formula, space group, system, functional, remark, surface energy γ [J m⁻²]
Zn₄As₂Br₃, "Pa3̄, cubic", (210) face, DFT-r2SCAN, -, 0.46
Tl₂Ta₃NbO₁₁, "C2/c, monoclinic", (111̄) face, DFT-r2SCAN, -, 0.79
KNaO2, P63/mmc, (10-11) surface, DFT-r2SCAN, -, 0.51
GdAlNb₂O₆, "C2, monoclinic", (102̄) face, DFT-r2SCAN, -, 1.68
MgCd₃Sb₂As₆, "P1, triclinic", (110) face, r2SCAN+rVV10, may be polar, 0.86
NaSnCl3, R3c, (11-26) surface, r2SCAN+rVV10, -, 0.22
MgInGaSnN₄, "Pc, monoclinic", (010) face, DFT-r2SCAN, -, 1.56
Cu₂HgSiSe₃S, "Cm, monoclinic", (110) face, DFT-r2SCAN, -, 0.38
Mg₂ReC₂, "Pnma, orthorhombic", (010) face, DFT-r2SCAN, -, 0.99
Co₃Ni₇, "C2/m, monoclinic", (510) face, DFT-r2SCAN, -, 2.18
Cs₃GaO₃, "P2₁/c, monoclinic", (101̄) face, DFT-r2SCAN, -, 0.32
half-Heusler ScNiSb, -, "(110) face, without spin polarization", DFT-r2SCAN, -, 1.52
RuPt₅, "P4/mmm, tetragonal", (103) face, DFT-r2SCAN, -, 1.86
ordered Ge₀.₁₂₅Si₀.₈₇₅C, "P4̄m2, tetragonal", (111) face, DFT-r2SCAN, -, 3.13
Fe₃Rh, "I4/mmm, tetragonal", (211) face, DFT-r2SCAN, -, 2.56
K₃NaMg₂Si₂O₈, "P4̄, tetragonal", (101) face, r2SCAN+rVV10, -, 0.91
ReRu2Al3Ge2, P4mm, (104) surface, DFT-r2SCAN, -, 2.07
Cu₄InB₆Se₆, "R3̄, rhombohedral", (011̄2) face, DFT-r2SCAN, -, 0.46
In₂Ga₂AsP₃, "C2, monoclinic", (210) face, DFT-r2SCAN, -, 0.75
zinc-blende copper(I) chloride, -, (100) face, r2SCAN+rVV10, -, 0.22
HfTaC2, I41/amd, (001) surface, DFT-r2SCAN, -, 1.76
Cd3Zn5Br16, P2/m, (11-1) surface, r2SCAN+rVV10, -, 0.22
Cs₄Ba₃Bi(CO₃)₄SeF₃, "Pmm2, orthorhombic", (110) face, r2SCAN+rVV10, -, 0.40
magnesium germanium arsenide (MgGeAs₂), "Pna2₁, orthorhombic", (100) face, DFT-r2SCAN, -, 0.61